First-principles data

According to DD-RSH-CAM, interstitial Si in zinc-blende AlP in F-43m (remark: the guest may have taken a host atom's site) has a distance from the Si atom to its nearest neighbour, P (charge +4) of 2.26 Å.
At the DD-RSH-CAM level, interstitial Si in zinc-blende GaP in F-43m (remark: the guest may have taken a host atom's site; this charge state isn't settled) shows a distance from the Si atom to its nearest neighbour, P (charge +3) of 2.25 Å.